{"compound": "AuAg2In", "space_group": "P3m1", "method": "PBEsol", "remark": "doubtful", "total DOS at the Fermi energy [states/eV per atom]": 0.259, "Fermi-surface average of v_F [10⁵ m/s]": 9.299}